Computed values

Calculations on SrAg5 (F-43m) with HISS yield a lowest optical phonon at the zone centre (negative if imaginary) of 48.81 cm⁻¹. With r2SCAN, we obtain for VLiS₃ (Cm) a lowest optical phonon at the zone centre (negative if imaginary) of 109.4 cm⁻¹, a mean electronic relative permittivity of 5.753 and a long-wavelength refractive index (mean over directions) of 2.399. With PBEsol, we obtain for Pt₂PdFe (P4/mmm) (-1.5% uniaxial strain parallel to [110]) a lowest optical phonon at the zone centre (negative if imaginary) of 99.59 cm⁻¹. Calculations on In₃Ga₂AsBi₄ (R3m) with PBEsol (remark: metallic, and in good metals electrons carry most of the heat; the lattice part leaves out scattering by electrons, so may be too high) yield a lowest optical phonon at the zone centre (negative if imaginary) of 18.66 cm⁻¹, a mean lattice thermal conductivity at 300 K of 1.821 W/(m K), a lattice thermal conductivity across the c axis at 300 K of 2.131 W/(m K) and a mean lattice thermal conductivity at 300 K with a single isotope of each element of 1.824 W/(m K). Calculations on TlGeI3 (R-3) (on the lattice of TlSnI3) with r2SCAN yield a lowest optical phonon at the zone centre (negative if imaginary) of 12.66 cm⁻¹. Calculations on Al₅NbTi₂ (Pmmm) with MACE-MPA-0 (machine-learned potential) yield a lowest optical phonon at the zone centre (negative if imaginary) of 147.2 cm⁻¹. Calculations on Ca2YGa3 (P4/mmm) with PET-MAD-S 1.6 (machine-learned potential) yield a lowest optical phonon at the zone centre (negative if imaginary) of 81.85 cm⁻¹. Calculations on Hg₃Se₂Te (C222) with Stillinger-Weber (force field) yield a lowest optical phonon at the zone centre (negative if imaginary) of 48.50 cm⁻¹. With PBEsol, we obtain for Sn₂SiGe₂ (R3m) (at 2 GPa) a lowest optical phonon at the zone centre (negative if imaginary) of 26.58 cm⁻¹. With r2SCAN, we obtain for GaZnRbBr₆ (P312) a lowest optical phonon at the zone centre (negative if imaginary) of 46.94 cm⁻¹, a mean electronic relative permittivity of 3.180, a long-wavelength refractive index (mean over directions) of 1.783 and a birefringence (extraordinary less ordinary index) of -0.194. With rVV10, we obtain for MoTaS₃Te (P3m1) (+2% equibiaxial strain in (0001), other strain components zero) a lowest optical phonon at the zone centre (negative if imaginary) of 20.29 cm⁻¹. With PBEsol, we obtain for Zn₂AuTa₃ (P4/mmm) (constrained to the Ta₃CuZn₂ lattice) a lowest optical phonon at the zone centre (negative if imaginary) of 81.43 cm⁻¹.